SmAgTe2 (Pnma, #62) was studied in r2SCAN+rVV10 (remark: 4f levels left out), where its calculated electronic band gap equals 0.6 eV.

Within r2SCAN+U, Nb9Cu6Pb6O (Immm) is found to have a mean atomic volume of 19 Å³ per atom.

K14Zn3As6O (R-3, #148) was studied in r2SCAN+rVV10, where its rigidity modulus equals 7 GPa and its modulus of elasticity equals 19 GPa.

KTcN2 (Cmce, #64) was studied in r2SCAN+rVV10, where its density equals 3.85 g cm⁻³, its cohesive energy equals 4.62 eV per atom and its total DOS at the Fermi energy equals 0.125 per eV per atom.

The (10-17) face of GaAl2Ge2As3 (R3m, #160) was studied in r2SCAN, where its surface formation energy equals 1.0 J/m^2.

Within r2SCANh, Ag8CuMg15Ga7TiS32 (P1, #1) is found to have a density of 3.36 g cm⁻³.

Within r2SCAN+rVV10, BiCdO2Cl (P4mm) is found to have a decomposition energy ΔE_d (compound minus competing phases) of 36 meV atom⁻¹.

LaHgBi2 (P4/mmm, #123) was studied in r2SCAN+rVV10, where its mean atomic volume equals 29 Å³ per atom.

rutile-type magnesium hydride was studied in r2SCAN, where its hole self-trapping energy equals 0.53 eV and its self-trapped hole level depth equals 3.60 eV.

Within r2SCAN, Sc5Ge4 (Pnma, #62) is found to have a formation enthalpy of -0.9 eV per atom.

Within r2SCAN, Sc6Ni2Pd5Al16 (I4/mmm) is found to have a bulk modulus B_0 of 123 GPa.

Within r2SCAN, Co15RuAl15B (Cm) is found to have a total DOS at the Fermi energy of 0.155 per eV per atom.

Bi2O3 (bismuth oxide) (C2/m, #12) was studied in r2SCAN+D4, where its density equals 9.38 g cm⁻³. Experimentally, Bi2O3 (monoclinic, P21/c) has a density of 9200 kg/m³, or 9.2 g/cm³.

Mn3O2(TeO3)2 (C2/m) was studied in r2SCAN+U+rVV10 (remark: the magnetic order is undecided), where its largest site-resolved magnetic moment equals 4.10 μB, its μ_0M equals 0.33 T and its energy advantage of parallel spin alignment over the best alternative arrangement equals -44 meV per magnetic atom.

Within LDA, SrY8Si9 (Cmcm, #63) is found to have a mean atomic volume of 21 Å³ per atom.

Sc3Ti4MoN8 (R-3m, #166) was studied in r2SCAN, where its magnetic moment per atom equals 0.0 μ_B/atom.

Mg7Zn5O12 (P4/mmm, #123) was studied in r2SCAN, where its magnetic moment per atom equals 0.0 μ_B/atom.

Within HSE06, Zr2N2Se (I4/mmm, #139) is found to have a calculated electronic band gap of 1.4 eV.

Within r2SCAN+rVV10, Sr4PdCd3 (P4/mmm, #123) is found to have a bulk modulus B_0 of 33 GPa.

Within r2SCAN+rVV10, In7AsP6 (I-4m2, #119) is found to have a magnetic moment per atom of 0.0 μ_B/atom.

Bi4AuTe3 (R-3m, #166) was studied in r2SCAN+D4, where its mean atomic volume equals 32 Å³ per atom.

Within r2SCAN+U, CrNbMo2O10 (P4/n, #85) is found to have a rigidity modulus of 59 GPa and a modulus of elasticity of 130 GPa.

Within HSE06, Ba4Sc2Si2O11 (R-3m, #166) is found to have a mean atomic volume of 14 Å³ per atom.

Within r2SCAN, ZrTa2 (P6_3/mmc, #194) is found to have a weighted surface energy γ̄ (Wulff shape) of 2.16 J/m^2, a proportion of the equilibrium particle surface occupied by the dominant facet type of 36 %, an equilibrium morphology flatness of 1, an elongation ratio of the Wulff shape of 1.05, a Wulff shape sphericity Ψ of 0.97 and an E_form (5 nm NP) of 0.391 eV per atom.